Computed values

Q: What does GFN1-xTB (tight binding) give for Al5P2As2Sb (I-4m2)?
A: The lowest optical phonon frequency at Γ (imaginary shown as negative) is 10.58 cm-1.

Task: estimate the DFT (PBEsol) result for chalcopyrite magnesium silicon nitride ((001) biaxial strain, ε = -1.2%).
Answer: lowest optical phonon frequency at Γ (imaginary shown as negative) 304.1 cm-1

Q: What does PET-OMAD-S (machine-learned potential) give for InBP2 (R3m)?
A: The lowest optical phonon frequency at Γ (imaginary shown as negative) is 99.57 cm-1.

Task: estimate the DFT (PBEsol) result for scandium orthoaluminate (ScAlO3) (R3m).
Answer: lowest optical phonon frequency at Γ (imaginary shown as negative) 205.6 cm-1, one-third of the trace of the high-frequency dielectric tensor 4.096, static refractive index n(0) averaged over directions 2.024 and Δn (n_e − n_o) -0.112

Task: estimate the r2SCAN meta-GGA result for SiSn (P63mc).
Answer: lowest optical phonon frequency at Γ (imaginary shown as negative) 52.41 cm-1

Task: estimate the PET-OMAD-S (machine-learned potential) result for wurtzite aluminium arsenide (P63mc) (lattice parameters set to GaAs values).
Answer: lowest optical phonon frequency at Γ (imaginary shown as negative) 60.88 cm-1

Task: estimate the DFT (PBE) result for PtNa2 (P63/mmc) ((10-10) biaxial strain, ε = +1%).
Answer: lowest optical phonon frequency at Γ (imaginary shown as negative) -27.66 cm-1

Task: estimate the PET-OMAD-S (machine-learned potential) result for V3In3N8 (Pm).
Answer: lowest optical phonon frequency at Γ (imaginary shown as negative) 34.47 cm-1

Task: estimate the DFT (PBEsol) result for Zn3MgO4 (Pmm2) (-3% biaxial strain in (001), no Poisson relaxation).
Answer: lowest optical phonon frequency at Γ (imaginary shown as negative) 78.70 cm-1

Q: What does PET-OMat-S+D3(BJ) (machine-learned potential) give for Cd2Sb2Te5 (P-3m1)?
A: The lowest optical phonon frequency at Γ (imaginary shown as negative) is 31.21 cm-1.

Q: What does EAM (force field) give for MoW2Ta (Pmmm)?
A: The lowest optical phonon frequency at Γ (imaginary shown as negative) is 119.8 cm-1.

Q: What does MACE-MPA-0 (machine-learned potential) give for Sn2CoAg5 (Pmm2)?
A: The lowest optical phonon frequency at Γ (imaginary shown as negative) is 29.55 cm-1.

Measurements on unstrained SiC (cubic, F-43m) find a refractive index of 2.65 (at 589 nm). Measurements on unstrained SiC (phase not stated) find a size of the birefringence of 0.043 (visible). Measurements on unstrained SiC (zincblende, F-43m) find an electronic permittivity of 6.48.
Task: estimate the DFT (PBE) result for 3C-carborundum ((111) biaxial strain, ε = -1%).
Answer: lowest optical phonon frequency at Γ (imaginary shown as negative) 783.7 cm-1, one-third of the trace of the high-frequency dielectric tensor 6.933, static refractive index n(0) averaged over directions 2.633 and Δn (n_e − n_o) 0.019

Q: What does PET-OMAD-S (machine-learned potential) give for InScN2 (R-3m) ((0001) biaxial strain, ε = +1.2%)?
A: The lowest optical phonon frequency at Γ (imaginary shown as negative) is 143.3 cm-1.

Q: What does PET-OMAD-S (machine-learned potential) give for PbSi2N4 (Cc)?
A: The lowest optical phonon frequency at Γ (imaginary shown as negative) is 70.08 cm-1.

Task: estimate the DFT (PBEsol) result for Al2InN3 (I-4m2) (lattice parameters set to GaAl2N3 values).
Answer: lowest optical phonon frequency at Γ (imaginary shown as negative) 145.7 cm-1

Q: What does PET-MAD-S 1.6 (machine-learned potential) give for Si5Sn (R32)?
A: The lowest optical phonon frequency at Γ (imaginary shown as negative) is 76.79 cm-1.

Q: What does r2SCAN meta-GGA give for β-trigermanium tetranitride (P63/m)?
A: The lowest optical phonon frequency at Γ (imaginary shown as negative) is 112.6 cm-1 and the one-third of the trace of the high-frequency dielectric tensor is 4.772.

Q: What does DFT (PBE) give for Na6Cl5Br (Cmmm) (-1.5% biaxial strain in the (010) plane)?
A: The lowest optical phonon frequency at Γ (imaginary shown as negative) is 60.54 cm-1, the one-third of the trace of the high-frequency dielectric tensor is 2.561 and the static refractive index n(0) averaged over directions is 1.600.

Task: estimate the PET-OMat-S (machine-learned potential) result for Cu3Co3Sb2 (P4mm).
Answer: lowest optical phonon frequency at Γ (imaginary shown as negative) 85.52 cm-1

Q: What does DFT (PBEsol) give for Al4NPAs2 (R3m)?
A: The lowest optical phonon frequency at Γ (imaginary shown as negative) is 54.46 cm-1.

Q: What does RPBE give for PbHgSe2 (P3m1)?
A: The lowest optical phonon frequency at Γ (imaginary shown as negative) is 15.98 cm-1.

Q: What does DFT (PBEsol) give for Ga2PAs (R3m) (lattice parameters set to In2PAs values)?
A: The lowest optical phonon frequency at Γ (imaginary shown as negative) is 57.00 cm-1.

Task: estimate the DFT (PBEsol) result for InAlPBi (R3m).
Answer: lowest optical phonon frequency at Γ (imaginary shown as negative) 41.46 cm-1